First-principles data

When AlB2-type NbB2 (P6/mmm) is calculated with DFT (PBEsol), the elastic constant C13 is 192.9 GPa, the elastic constant C33 is 470.9 GPa, the elastic constant C44 is 235.5 GPa, the Poisson's ratio (Hill average) is 0.205, the longitudinal speed of sound in a polycrystal is 9.267 km/s and the transverse speed of sound in a polycrystal is 5.645 km/s.

We ran DFT (PBEsol) on GaAlN2 (R-3m) (at 12 GPa) and found that its volume is 8.5 Å³ per atom.

When RuGe2 (C2/m) (at 5 GPa) is calculated with r2SCAN+SOC (remark: doubtful: the average over energy may be far from the value at the Fermi level itself, and can even change the other way), the density of states within about 0.2 eV of the Fermi level is 0.165 states/eV per atom.

When trigonal In3AlPN3 (No. 156) is calculated with DFT (PBEsol) (remark: without LO-TO splitting), the highest zone-center phonon frequency is 672 cm⁻¹.